Within rev-vdW-DF2//r²SCAN+rVV10, the etch step (*NH)SiF3 + HF(g) → *NH2 + SiF4(g) (HF breaking the last Si-N back bond) on hydroxylated (101) face of α-cristobalite (SiO2) bearing 4.9 Q³ silanols per nm² (1.63 nm² slab model) (remark: r2SCAN+rVV10 missed its lab check on barriers; the reference surface relaxed to a lower form; the saddle covers only part of the step) is found to have a reaction barrier measured from the adsorbed initial state of 0.80 eV, a barrier height relative to the separated reactants of 0.23 eV and an activation energy Ea of the reverse reaction from an intermediate of 0.96 eV.
Within r²SCAN+rVV10, the reaction SnCl2(g) → SnCl2* (addition to dangling bonds; the Sn atom bridges the two sites) at the two atoms of one dimer (bare Ge and bare Ge) on Ge(001)-(2×1):H surface, apart from the reacting sites (lateral cell area of 2.56 nm²) (remark: this method missed its lab check on barriers; a barrierless path may exist; a lower path may exist) is found to have an activation energy with respect to the adsorbed reactant of 0.93 eV, a transition state energy with respect to the isolated reactants of -0.96 eV and a backward reaction barrier of 0.34 eV.
The etch step (*N)2(*NH)SiCl + HF(g) → (*N)2(*NH)SiF + HCl(g) (HF replacing Cl) on β-Si3N4(0001) with a mixed termination of 6.0 NH2 nm⁻² and 6.0 NH nm⁻² (1.50 nm² slab model) was studied in HSE06-D3(BJ)//r²SCAN+rVV10 with a ωB97M-V cluster correction (remark: r2SCAN+rVV10 missed its lab check on barriers), where its reaction barrier measured from the adsorbed initial state equals 1.90 eV.
The reaction SiH(NMe2)3 → SiH(NMe2)2* + NMe2* (dissociative adsorption) on bare α-Al2O3(0001) (lateral cell size 1.37 nm²) was studied in HSE06-D3(BJ)//r²SCAN+rVV10 (remark: r2SCAN+rVV10 missed its lab check on barriers), where its ΔE‡ relative to the adsorbed reactants equals 0.56 eV and its ETS relative to the separated reactants equals -2.10 eV.